First-principles data

When tetragonal NbCsNa$_2$O$_4$ (I$\bar{4}$2m) (-1% biaxial strain in the (001) plane) is calculated with GGA-PBEsol, the calculated lowest direct band-gap energy E$_{dir}$ is 3.930 eV.